DFT results

Within r2SCAN+rVV10, polar orthorhombic (Pca21) Hf0.5Zr0.5O2 with Mg on 3.12% of the cation sites and compensating vacancies on 1.56% of the O sites (coherent with the (111) plane of the polar phase at -1% biaxial strain, in its own most stable orientation, one SQS supercell (Zr16Hf15MgO63)) (remark: not checked against measurements) is found to have an energy relative to the polar Pca21 film of 0.0 meV per formula unit.